Calculated properties

Q: What does transition-state theory on ωB97M-V//r²SCAN+rVV10 give for dicarbonyl(methylcyclopentadienyl)(nitrosyl)molybdenum adsorbed on a full inhibitor layer of (dimethylamino)trimethylsilane (bound by SiMe3(NMe2) + H* → SiC3H9* + C2H7N; 2.8 per nm²), less one molecule per cell, on non-crystalline SiO₂ with 4.1 surface OH groups per square nanometer (1.45 nm² slab cell, gas phase at 10 Pa) (remark: not checked against measurements; one patch of a glass that a learned potential made; the slab has a lower form; with estimated vibrations)?
A: The common logarithm of the fraction of sites occupied by the intact molecule at equilibrium at 250 °C, disregarding reactions is -7.3.

Task: estimate the rev-vdW-DF2//r²SCAN+rVV10 result for the reaction Ta(NtBu)(NMe2)3 → Ta(NtBu)(NMe2)2* + NMe2* (Ta(NtBu)(NMe2)3 = (tert-butylimido)tris(dimethylamido)tantalum) at a full inhibitor layer of aniline (bound by aniline → C6H6N* + ½ H2; 5.4 per nm²), less one molecule per cell, on bare Cu(111) (1.48 nm² cell) (remark: not checked against measurements; a surface atom is drawn up, over an unknown barrier; from a constrained structure, not a true saddle; the inhibitors move aside, over an unknown barrier).
Answer: transition-state energy referenced to the reactants at infinite separation 2.39 eV, barrier height measured from the adsorbed state 2.99 eV and increase in TS energy caused by the inhibitor, relative to the uninhibited surface, each at its best site 3.15 eV

Task: estimate the transition-state theory on HSE06-D3(BJ)//r²SCAN+rVV10 result for the reaction Si(nPr)(OMe)3 → Si(nPr)(OMe)2* + OMe* (Si(nPr)(OMe)3 = trimethoxy(propyl)silane) on wurtzite CoO(0001) with 5.7 bridging OH per nm² (a model of cobalt's native oxide) (1.40 nm² cell, gas at 10 Pa) (remark: r2SCAN+rVV10 missed its lab check on sticking probabilities; a higher saddle may lie on the way; a lower path may exist; includes a rearrangement of the surface; the product can fall back, so it assumes a further step that takes 1 s; with estimated vibrations).
Answer: log₁₀ of the net reaction rate per surface site (s⁻¹) at 150 °C, side reactions ignored 1.9, log₁₀ of the net reaction rate per surface site (s⁻¹) at 250 °C, side reactions ignored 0.5, log₁₀ of the net reaction rate per surface site (s⁻¹) at 350 °C, side reactions ignored -1.3 and log₁₀ of the net reaction rate per surface site (s⁻¹) at 450 °C, side reactions ignored -3.6

Task: estimate the transition-state theory on r²SCAN+rVV10 result for tris(cyclopentadienyl)lanthanum adsorbed on a full inhibitor layer of (dimethylamino)trimethylsilane (bound by SiMe3(NMe2) + H* → SiC3H9* + C2H7N; 2.5 per nm²), less one molecule per cell, on amorphous HfO2 with 6.7 OH per nm² (1.19 nm² cell, gas at 10 Pa) (remark: not checked against measurements; one patch of a glass that a learned potential made; with estimated vibrations).
Answer: common logarithm of the fraction of sites occupied by the intact molecule at equilibrium at 250 °C, disregarding reactions -3.2

Q: What does r²SCAN+rVV10 give for H2 adsorbed on TiN(111), with a full layer of O in the places of the next N, and H on one O in three, carrying the product of O-H* + MoOCl4 → O-MoOCl3* + HCl (0.93 nm² cell) (remark: not checked against measurements; the precursor's own reaction is doubtful)?
A: The adsorption energy of the intact molecule, negative when bound is -0.09 eV.

Q: What does r²SCAN+rVV10 give for H2 adsorbed on amorphous WO3 with 4.1 OH per nm² (a model of tungsten's native oxide), carrying the product of O-H* + Ru(dmbd)(CO)3 → O-Ru(CO)3(dmbd·H)* (1.46 nm² cell) (remark: one patch of a glass that a learned potential made)?
A: The smallest adsorbate–substrate H–H separation is 2.20 Å and the Bader charge of the adsorbate is 0.01 e.

Task: estimate the transition-state theory on optB88-vdW//r²SCAN+rVV10 result for bis(ethylcyclopentadienyl)ruthenium adsorbed on a full inhibitor layer of hexanethiol (bound by HexSH → C6H13S* + ½ H2; 5.7 per nm²), less one molecule per cell, on bare Ru(0001) (1.57 nm² cell) (remark: not checked against measurements; with estimated vibrations).
Answer: log10 of the molecular desorption rate constant in s⁻¹ at 150 °C 9.4, log10 of the molecular desorption rate constant in s⁻¹ at 250 °C 11.1 and log10 of the molecular desorption rate constant in s⁻¹ at 350 °C 12.2

Task: estimate the r²SCAN+rVV10 result for the reaction [C6H6N]* + Ru(tmm)(CO)3 → [C6H6N]Ru(tmm)(CO)2* + CO (Ru(tmm)(CO)3 = tricarbonyl(trimethylenemethane)ruthenium) at a full inhibitor layer of aniline (bound by aniline → C6H6N* + H*; 2.7 per nm²) on bare amorphous Al2O3 (1.11 nm² cell) (remark: an unconfirmed saddle; one patch of a glass that a learned potential made).
Answer: q_Bader of the reacting N atom at the transition state -1.46 e, q_Bader of the reacting Ru atom at the transition state 0.87 e and q_Bader of the reacting C atom at the transition state 1.12 e

Task: estimate the transition-state theory on ωB97M-V//r²SCAN+rVV10 result for the reaction N-H* + HfCl4 → N-HfCl3* + HCl at a full inhibitor layer of butanethiol (bound by BuSH + NH2* → C4H9S* + NH3; 3.4 per nm²), less one molecule per cell, on (2×1)-reconstructed Si(100) with each dimer capped by one NH₂ and one H (NH₂ groups all on the same side of the row) (1.18 nm² slab cell, gas phase at 10 Pa) (remark: not checked against measurements; from a constrained structure, not a true saddle; with estimated vibrations).
Answer: Arrhenius activation energy of the reaction from the adsorbed state at 250 °C 1.63 eV, decadic logarithm of the rate coefficient in s⁻¹ for reaction out of the adsorbed state at 250 °C -1.4, log10(k_rev/s⁻¹) at 250 °C 10.5 and log10 of the reaction probability at 250 °C -4.5

Task: estimate the transition-state theory on optB88-vdW//r²SCAN+rVV10 result for the reaction Hf(NMe2)4 → C8H23HfN4* + H* (by C-H scission; Hf(NMe2)4 = tetrakis(dimethylamido)hafnium) at a full inhibitor layer of phenylphosphonic acid (bound by PhPO3H2 → PC6H6O3* + ½ H2; 2.0 per nm²) on pristine W(110) (1.48 nm² slab cell, gas phase at 10 Pa) (remark: not checked against measurements; an unconfirmed saddle; other bonds change too; the true top may be higher; with estimated vibrations).
Answer: decadic logarithm of the rate coefficient in s⁻¹ for reaction out of the adsorbed state at 250 °C 9.2

Q: What does rev-vdW-DF2//r²SCAN+rVV10 give for the reaction MoCl5 → MoCl4* + Cl* at a full inhibitor layer of acetic acid (bound by AcOH + OH* → C2H3O2* + H2O; 4.1 per nm²) on amorphous MoO₃ with 4.1 OH/nm² (model of the native oxide on Mo) (1.46 nm² surface unit cell) (remark: not checked against measurements; a product has no bond to the surface, and might desorb; a structure isn't fully relaxed; may be too low, as electrons probably enter the slab's coarsely sampled conduction band; one patch of a glass that a learned potential made; the reference layer relaxed to a lower form)?
A: The E(adsorbed products) − E(separated reactants) is -1.40 eV.

Q: What does transition-state theory on rev-vdW-DF2//r²SCAN+rVV10 give for the reaction MoO2Cl2 → MoO2Cl2* (in which the surface's Ge-Ge bond parts) on Ge(100)-(2×1) with two H per dimer, one on each dimer atom (1.28 nm² slab cell, gas phase at 10 Pa) (remark: this method missed its lab check on sticking probabilities; its electronic state is in doubt; the product can fall back, so it assumes a further step that takes 1 s; with estimated vibrations)?
A: The log₁₀ of the net reaction rate per surface site (s⁻¹) at 150 °C, side reactions ignored is -11.7, the log₁₀ of the net reaction rate per surface site (s⁻¹) at 250 °C, side reactions ignored is -10.5, the log₁₀ of the net reaction rate per surface site (s⁻¹) at 350 °C, side reactions ignored is -10.9 and the log₁₀ of the net reaction rate per surface site (s⁻¹) at 450 °C, side reactions ignored is -11.2.

Q: What does r²SCAN+rVV10 give for bis(ethylcyclopentadienyl)ruthenium adsorbed on a full inhibitor layer of 1,2-ethanedithiol (bound by ethanedithiol + NH2* → C2H5S2* + NH3; 3.4 per nm²), less one molecule per cell, on amorphous Si₃N₄ with surface densities of 4.3 NH₂ and 4.3 NH per nm² (1.16 nm² surface unit cell) (remark: not checked against measurements; one patch of a glass that a learned potential made; the reference layer relaxed to a lower form; the slab has a lower form)?
A: The adsorption energy of the intact molecule, negative when bound is -0.83 eV.

Task: estimate the RPBE//r²SCAN+rVV10 result for the reaction HfCpCl3 → HfCl3* + C5H5* (HfCpCl3 = trichloro(cyclopentadienyl)hafnium) on pristine Co(0001) (0.84 nm² surface unit cell) (remark: r2SCAN+rVV10 missed its lab check on barriers; from a constrained structure, not a true saddle).
Answer: barrier height measured from the adsorbed state 0.92 eV and transition-state energy referenced to the reactants at infinite separation 1.34 eV

Task: estimate the r²SCAN+rVV10 result for the reaction Hf(NMe2)4 → Hf(NMe2)3* + NMe2* (Hf(NMe2)4 = tetrakis(dimethylamido)hafnium) at a full inhibitor layer of ethanol (bound by EtOH → C2H5O* + H*; 5.1 per nm²), less one molecule per cell, on bare TiSi₂ (C54) (001) (1.57 nm² surface unit cell) (remark: not checked against measurements; a lower path may exist; from a constrained structure, not a true saddle; the slab has a lower form).
Answer: transition-state energy referenced to the reactants at infinite separation 0.48 eV, barrier height measured from the adsorbed state 1.31 eV and increase in TS energy caused by the inhibitor, relative to the uninhibited surface, each at its best site 3.30 eV

Task: estimate the transition-state theory on optB88-vdW//r²SCAN+rVV10 result for MoO2Cl2 adsorbed on a full inhibitor layer of hexanethiol (bound by HexSH → C6H13S* + ½ H2; 5.9 per nm²) on pristine Mo(110) (1.54 nm² surface unit cell) (remark: not checked against measurements; it binds more strongly between the inhibitors; with estimated vibrations).
Answer: Arrhenius activation energy of molecular desorption at 400 °C 0.55 eV, log10 of the molecular desorption rate constant in s⁻¹ at 250 °C 11.1, log10 of the molecular desorption rate constant in s⁻¹ at 400 °C 12.3 and log10 of the molecular desorption rate constant in s⁻¹ at 550 °C 13.0

Task: estimate the ωB97M-V//r²SCAN+rVV10 result for the reaction O-H* + HfCl4 → O-HfCl3* + HCl on GaN(0001), with OH on three in four of the top Ga atoms and H2O on the rest (1.05 nm² cell) (remark: not checked against measurements; other bonds change too; the polar slab has an unscreened field; the slab has a lower form).
Answer: E(adsorbed products) − E(separated reactants) -2.13 eV, reaction energy from the separated reactants to the separated products -1.86 eV and ΔE_des (gaseous product) 0.26 eV